Simulation summary

m-ZrO₂, F_O–F_O, charge +1, spin 1/2, on the O site with 3 Zr at a mean 2.09 Å and the O site with 3 Zr at a mean 2.09 Å, about C1 symmetry, nucleus: Zr with 7 O at 2.07 to 2.30 Å, 3.33 Å from the atom with the most spin
functional: HSE06
remark: not checked against measurements
quadrupole interaction constant eQV_zz/h for zirconium-91: -21.6 MHz
EFG asymmetry (V_xx − V_yy)/V_zz: 0.21